First-principles data

Task: estimate the r²SCAN+rVV10 result for the reaction Te-O + NH3 → Te-NH2 + H-O of one molecule with one Te-O bond in TeO$_{2}$ in non-crystalline form (at a single Te–O bond (length 2.12 Å) picked for a low-lying product, the Te attacked having 4 O bonded and the O leaving having 2 Te, angled 141° to the bond, TS) (remark: a learned potential made the glass; the highest of 2 saddles).
Answer: Te···O separation of the attacked centre and the leaving atom 2.68 angstrom, Te–N distance (attacked atom to the molecule's N) 2.49 angstrom, distance between the N of the molecule and the transferred H 1.01 angstrom and distance between the leaving-group oxygen and the transferring hydrogen 2.13 angstrom